wurtzite ZnO with Be on 25% of the cation sites, (0001) film at -3% biaxial strain, one quasi-random Zn36Be12O48 cell, uniform polarization reversal through the layered hexagonal structure; r2SCAN+rVV10; mean anion displacement relative to the cations: 1.350 angstrom; path-averaged effective charge of an anion: -1.93 e
gas-phase proton-transfer reaction Ru(OH)<sub>2</sub>Cl<sub>2</sub> + H<sub>2</sub>O → Ru(OH)<sub>3</sub>Cl + HCl; ωB97X-D3(BJ); internuclear separation of the reacting Ru–Cl bond in the first reactant: 2.18 angstrom; first-reactant Mayer bond order for the Ru–Cl bond that undergoes reaction: 1.00; Ru partial charge in the first reactant (Hirshfeld scheme): 0.65 e; length of the reacting H–O bond in the second reactant: 0.96 angstrom; Mayer bond index for the H-O bond that reacts in the second reactant: 1.00
bare TiN(100), surface Ti atom (bonded to 5 N and H; 0.2 Å below the adsorbate-free surface's top heavy atom) beside the adsorbed product of the step Ta(NtBu)(NEt2)3 → Ta(NtBu)(NEt2)2* + NEt2*, coverage 0.86 per nm²; r2SCAN on r2SCAN+rVV10 geometries (remark: the product may have lower forms); Bader atomic charge q(Ti) in the electronic ground state: 1.79 e; QTAIM charge of Ti in the presence of the core hole, including the hole's charge: 1.42 e
tetragonal BaTiO<sub>3</sub> (barium titanium oxide) [P4mm], cleavage along the (001) plane, tetragonal perovskite, cleaved between planes 1.97 Å apart, O-terminated on one face and Ba-terminated on the other; r2SCAN+rVV10 on r2SCAN geometries (remark: not checked against measurements; in r2SCAN the structure is unstable, or nearly so, even before it's strained; may depend on the slab's thickness); work of cleavage into two relaxed (1×1) surfaces: 3.10 J/m2; rigid decohesion energy (sum over both surfaces, no relaxation): 3.51 J/m2
α-Al<sub>2</sub>O<sub>3</sub>, tungsten dopant on an aluminum site (W<sub>Al</sub>), net magnetization 2 μB (q = -1), 1 μB (q = -2); r²SCAN (remark: one charge is never the lowest (negative U); one charge would lose its carrier to a band; the carrier changes its orbital on the way; a lower state was found; from an extrapolated curve; such barriers missed their lab check, and real ones can be far lower); classical electron-capture energy barrier from the crossing of the configuration-coordinate curves, initial charge -1: 0.63 eV; Marcus electron-capture barrier, q = -1: 0.53 eV
wurtzite AlN, complex formed by a hafnium dopant on an aluminum site and an aluminum vacancy defect (Hf<sub>Al</sub>–Vac<sub>Al</sub>), charge +1, spin 3/2, about Cs symmetry, nucleus: Al with 4 N at 1.87 to 1.88 Å, 1.88 Å from the atom with the most spin, mean of 2 alike; HSE06 (remark: the ground state is unsure; the isotropic part lacks core polarization); ²⁷Al principal hyperfine constant A<sub>ii</sub> (smallest in magnitude): -9.01 MHz; intermediate-magnitude principal component of A(²⁷Al): -9.98 MHz; aluminum-27 A-tensor principal value with the largest magnitude: -10.2 MHz
cubic CoSi<sub>2</sub> (cobalt silicide) [Fm-3m], decohesion at a (111) layer of iron atoms substituting for cobalt, fluorite (C1) structure, 2.05 Fe atoms/nm², i.e. 1 per 4 primitive cells of the cleavage plane, no net charge in the cell, fracture between atomic planes separated by 1.53 Å, both surfaces terminated by Si; r2SCAN+rVV10 on r2SCAN geometries (remark: not checked against measurements); change in rigid work of separation per Fe atom relative to the pure crystal: -0.19 eV; maximum traction under rigid separation (estimated at the r2SCAN peak-traction opening): 31.6 GPa; relative shift of the maximum traction from the pure-crystal value, estimated at the opening of maximum traction in r2SCAN: -0.8 %
pristine cobalt (0001) substrate, C atom (in C2H5Zn; bonded to 3 H and C) of the adsorbed product of the step ZnEt2 → ZnEt* + Et*, surface coverage 1.19 nm⁻²; r2SCAN ΔSCF on r2SCAN+rVV10 geometries (remark: not checked against measurements; the product may have lower forms; the hole is probably overscreened in this small cell; a charge-transfer final state, so the main line may lie higher); C 1s CLS (reference: C bonded to 3 H and C in gas-phase Et2Zn, work function φ of the adsorbate-free surface added): -0.80 eV; final-state (screening) part of the C 1s shift (relative to C bonded to 3 H and C in gaseous ZnEt2, after adding the adsorbate-free surface's work function): -1.64 eV